orthorhombic CuMgCa3Se5 (space group Imm2) by r²SCAN (remark: doubtful: the cell and its end members may not have kept one structure) => excess enthalpy over a mechanical mixture of Immm Mg4CuSe5 and Immm Ca4CuSe5 31.93 meV per atom